Computed values

rev-vdW-DF2 gives the reaction Mo(CH2CHCH2)(Cp)* → Mo(Cp)* + CH2CHCH2* on Mo(111) (remark: the barrier may be too low, as DFT didn't follow the whole path) a TS Mo···C distance (bond cleavage) of 2.95 Å, a ν_imag of the transition state (magnitude, slab frozen) of 60 cm^-1, a net Bader charge on the adsorbate in the activated complex of -1.61 e and a zero-point energy contribution to the forward activation barrier of -0.12 eV.